First-principles data

| crystal | symmetry | system | functional | remark | result |
|---|---|---|---|---|---|
| cubic diamond (C) | - | nearest-neighbor Al_C–Be_C pair, charge 0, spin 1/2, about Cs symmetry, nucleus: C with 3 C at 1.50 to 1.51 Å and 1 Al at 1.97 Å, with the most spin | r2SCAN on HSE06 geometries | in a test radical the isotropic part was over 25% off the all-electron value | ¹³C Fermi contact term a 81.0 MHz; b(¹³C) (where A∥ = a + 2b) 37.5 MHz |
| O-decorated V_N near the interface between SiO₂ and GaN(11̄00) | - | 0.5 Å into the GaN from interface 1 | r²SCAN | one site in one model; not checked against measurements | O binding energy at fixed charge state q = -1 (free-atom reference, positive = bound) 7.57 eV |
| BN | F4̄3m | Moᵢ defect, neutral | HSE06 (partly with r2SCAN force constants) + T-matrix and Boltzmann transport | the same calculation in r2SCAN missed its lab check; from a small supercell, whose images affect the defect strongly | lattice thermal conductivity (LTC) with 1 × 10^17 defects/cm^3 at room temperature 894 W/m·K; κ_lat(300 K) at a defect concentration of 1×10¹⁸ cm⁻³ 816 W/m·K; 300 K lattice thermal conductivity at a defect density of 1E19 cm-3 519 W/m·K; 300 K lattice thermal conductivity at a defect density of 1E20 cm-3 176 W/m·K |
| one adsorbed tin atom on a dimerized Si(100)-(2×1) surface whose dimer atoms each carry a single hydrogen atom | - | unreacted with the surface | HSE06+D3(BJ)//r2SCAN+rVV10 | the same calculation in r2SCAN+rVV10 missed its lab check; the intact adatom is only metastable | energy required to remove the adatom from the surface to vacuum as a free atom 1.20 eV |
| Cu | Fm3̄m | cleavage along a (111) plane doped with Bi at Cu sites, 18.09 Bi per nm² or 1 per primitive cell of the plane, neutral cell, cut between atomic planes 2.06 Å apart | PBEsol on rescaled r2SCAN geometries | not checked against measurements; the guests by themselves already part the crystal | Griffith work of fracture after relaxation (both fracture surfaces together) 1.19 J/m² |
| a single Sb adatom on Au(100) | - | - | r2SCAN+rVV10 | - | shortest distance to an Au atom at the most stable adsorption site 2.70 angstrom; adatom height at the lowest-energy site, relative to the outermost atom of the clean surface 1.65 angstrom; Bader charge at the preferred adsorption site 0.55 e; unsigned Hirshfeld spin moment of the adatom in its ground-state adsorption site 0.00 Bohr magnetons |
| wurtzite GaN | P63mc | P on N's site next to interstitial Ga, charge +1, C1 symmetry, local vibrational mode: the 3rd highest of 4 found about its light atoms, in a phonon gap | PBEsol at r2SCAN's lattice | its lab check passed, but had no case like this | harm. freq. 396 cm^-1 |
| aqueous conversion of [Hg(C3H3O4)(H2O)4]⁺ (distorted trigonal bipyramidal, singlet, ligand bound by 1 carboxyl O, protonated at carboxyl O) to [Hg(C3H3O4)(H2O)3]⁺ (tetrahedral, singlet, ligand bound by 1 carboxyl O, protonated at carboxyl O) | - | balanced by liquid water; ligand, in any protonation state: malonate | LC-ωPBE-D3(BJ)/SMD//B3LYP-D4 with no outer waters | not checked against measurements | standard free energy change ΔG° at 25 °C -2.7 kJ/mol |
| the product complex of the gas-phase protolysis Pt(CH3)3Cp + HBr → Pt(CH3)3Br + CpH | - | singlet | PBE0-D3(BJ)//ωB97X-D3(BJ) | not checked against measurements | H − H(separated reactants) at 298 K -49.1 kJ/mol |
| interstitial In near the amorphous-SiO₂-on-amorphous-InGaZnO₄ interface (model 2) | - | 0.6 Å into the amorphous SiO2 from interface 1, bonded to 6 O at charge +3, bonded to 6 O at charge +1 | HSE | one site in one model; shallow levels aren't counted; includes a wider rearrangement of the stack | stable charge state at the a-InGaZnO₄ VBM 3 e; stable charge q with the Fermi energy at the amorphous InGaZnO₄ conduction-band edge 1 e |
| rutile cell of 16 TiO₂ formula units in which 1 Y and 1 Sb occupy Ti sites | - | lowest arrangement found, stress-free, space group Cm, the ideal rutile cell's axes a ≤ b | GGA-PBEsol | not checked against measurements; the rutile cell can't hold a distortion that may lower it | a-axis length 4.629 angstrom; b 4.629 angstrom; c lattice parameter 2.995 angstrom; V/Z 32.09 Å^3; max(abs(α − 90°), abs(β − 90°), abs(γ − 90°)) 0.6 degrees |
| amorphous oxide with a metal composition of In:Ga:Zn = 1:4:1 | - | Ga atom (with a share of the trapped electrons; neighbours O at 1.89, 1.91 and 1.98 Å; nearest metal Ga at 2.52 Å; 1.63 Å from the defect) at an O vacancy (charge 0; the missing O was bonded to 2 Ga and 1 Zn; nearest metals Ga at 1.5 Å, Ga at 1.6 Å, Zn at 2.7 Å, Ga at 3.0 Å and Ga at 3.5 Å) | r²SCAN | not checked against measurements; a learned potential made the glass; with the core hole its sign may differ | Ga 1s binding energy shift in the initial-state approximation, relative to the Ga mean in the pristine film 0.12 eV; Ga 1s binding energy shift in the initial-state approximation, relative to the same atom without the defect 0.27 eV |
| non-crystalline Ga-Zn oxide of metal composition Ga:Zn = 2:1 | - | O atom (bonded to 3 Ga; 3.14 Å from the defect) at interstitial H (charge -1; as a hydroxyl; nearest metals Ga at 2.3 Å, Zn at 2.4 Å, Ga at 2.5 Å, Ga at 2.5 Å and Zn at 2.7 Å) | r²SCAN | not checked against measurements; a learned potential made the glass; metals trap two of the electrons; includes a lasting rearrangement of the glass; without the cell's charged background, about 0.2 eV higher per unit of positive charge; with the core hole its sign may differ | O 1s binding energy shift in the initial-state approximation, relative to the O mean in the pristine film 0.44 eV; O 1s binding energy shift in the initial-state approximation, relative to the same atom without the defect -0.04 eV |
| non-crystalline Ga-Zn oxide of metal composition Ga:Zn = 1:1 | - | O atom (bonded to 2 Ga and 1 Zn; 1.71 Å from the defect) at interstitial H (charge +1; as a hydroxyl; nearest metals Zn at 2.3 Å, Ga at 2.6 Å, Ga at 2.6 Å, Zn at 2.6 Å and Zn at 2.7 Å) | HSE06 on r2SCAN geometries | such values missed their lab check; a learned potential made the glass | ¹⁷O quadrupolar coupling constant C_Q 4.94 MHz |
| Si2Cl6 adsorbed on Co/Si-terminated CoSi(100) precovered with 2.6 Me-amd per nm² | - | 1.56 nm² cell, Me-amd: N,N'-dimethylacetamidinate | rev-vdW-DF2 | this method missed its lab check on clean surfaces | adsorption energy E_ads (negative = bound) -1.34 eV |
| Al₄Sb₃As | P4̄3m | Si_Sb defect, an ordered alloy | r2SCAN+rVV10 with HSE06 band edges | spin-orbit coupling matters here, and is left out; may be too deep; only probably shallow; this method missed its lab check | (0/-) charge transition level above the VBM 0.10 eV; (0/-) charge transition level below the CBM 1.33 eV |
| AlH₂Cl adsorbed on Al-terminated D023-ZrAl₃(110) | - | - | optB88-vdW//rev-vdW-DF2 | the same calculation in rev-vdW-DF2 missed its lab check on binding energies | ΔG_ads (harmonic approximation, 200 °C, 10 Pa) -0.80 eV; ΔG_ads (harmonic approximation, 300 °C, 10 Pa) -0.54 eV; ΔG_ads (harmonic approximation, 400 °C, 10 Pa) -0.29 eV |
| Co | P6₃/mmc | in tension along [10-10], other stresses relaxed | r²SCAN | past the first instability in PBEsol | true tensile stress at 12.5% strain 19.6 GPa; true tensile stress at 13.1% strain 19.8 GPa; true tensile stress at 13.8% strain 20.1 GPa; true tensile stress at 14.4% strain 20.4 GPa; true tensile stress at 15% strain 20.8 GPa; true tensile stress at 15.6% strain 21.1 GPa |
| O-covered Ir(111) (0.25 ML, fcc sites, 2×2) | - | surface Ir atom (bonded to H and 9 Ir, and to Al of the adsorbate; 1.2 Å below the adsorbate-free surface's top heavy atom; one of 2 alike) beside reacted AlH3(NMe3) (split into C3H11AlN (on Ir and O) and H (on Ir)), coverage 0.98 per nm² | RPBE ΔSCF on r2SCAN+rVV10 geometries | its lab check passed, but had no case like this; other products may be lower | E_B(Ir 4f7/2) (E_F = 0, calibrated to one experimental line) 60.76 eV; iridium 4f7/2 core-electron binding energy shift (ΔCEBE) from the same level in the substrate -0.05 eV |
| zinc blende ZnSe | F4̄3m | nearest-neighbor Al_Zn–Va_Zn pair, in its lowest form at each charge | r²SCAN | not checked against measurements | relaxation volume in charge state 0 -10.9 Å^3; (dE_f/dε_∥)_min over orientations, (001) biaxial strain, tension positive, q = 0 8 meV/%; biaxial strain coefficient of the defect formation energy ((001) plane, tensile positive), highest value over all orientations, charge state 0 51 meV/%; strain sensitivity of the defect formation energy under [110] uniaxial tensile stress, signed minimum over orientations (q = 0) 4 meV/%; dE_f/dε for uniaxial stress ∥ [110] (ε > 0 in tension, q = 0, max. over orientations) 40 meV/% |
| InSb (F-43m) with Cd on 6.25% of the In sites (9.0×10²⁰ cm⁻³) | - | periodic array of neutral dopants, at the undoped r2SCAN+rVV10 lattice, no spin-orbit coupling | HSE06 on r2SCAN geometries | not checked against measurements | ratio of free-hole concentration to dopant concentration 1; calculated energy gap of the pure host crystal 0.315 eV |
| InAlP₂ | P4̄m2 | K_In defect | r²SCAN | this charge state isn't settled | Bader charge on K for defect charge state q = +2 0.78 e; Bader charge on K for defect charge state q = 0 0.74 e |
| fluorine-terminated m-ZrO₂(1̄11) with a F surface density of 18.0 nm⁻² | - | reaction Zr(C2H5)2* + 2 F* → Zr vacancy + ZrF2(C2H5)2(g) at a top Zr atom (originally bonded to 6 F; already out on the surface, 6.4 Å from its lattice site), in a rebuilt form of the surface, 1.33 nm² cell | ωB97M-V//r2SCAN+rVV10 | not checked against measurements; the surface has many rebuilt forms, and lower ones may exist; the surface is metastable, as it has a lower form | etch product desorption energy 2.61 eV |
| fluorinated bixbyite-phase In₂O₃ (111) surface with 3.4 bridging F per nm² | - | recoil ejection of O from the surface, kick 25° from the outward normal at a random open azimuth to the O atom, which has 3 O-In bonds to the surface and lies 0.63 Å below the highest atom, 1.78 nm² cell at 0 K, one trajectory after a recoil of 7.707 eV | r2SCAN molecular dynamics | - | ΔE_pot at 6.69 fs 1.16 eV; ΔE_pot at 13.16 fs 2.98 eV; ΔE_pot at 21.05 fs 4.47 eV; ΔE_pot at 32.16 fs 5.25 eV; ΔE_pot at 47.5 fs 5.92 eV; ΔE_pot at 67.94 fs 6.18 eV |